The reaction In(CH3)3(g) → In(CH3)2* + CH3* (dissociative adsorption; the two halves go to the two atoms of one dimer) at whichever two nearby dimer atoms give the lowest path (bare Si and bare Si) on adsorbate-free Si(001)-(2 × 1) (2.36 nm² supercell) was studied in r²SCAN+rVV10, where its length of the new In-Si bond in the product equals 2.59 Å and its length of the new C-Si bond in the product equals 1.89 Å.